Simulation summary

crystal & symmetry & functional & formation enthalpy [eV per atom] \\
\hline
SrRuGa & P4/nmm, no. 129 & MACE-MPA-0 (machine-learned potential) & -0.30 \\
Ca3PBr2Cl & P4/mmm & PET-OMAD-S (machine-learned potential) & -1.94 \\
Pb2Cl5F & I4mm, no. 107 & r2SCAN & -1.15 \\
Zr3Ti2Ir3 & P63/mcm, no. 193 & r²SCAN+SOC & -0.88 \\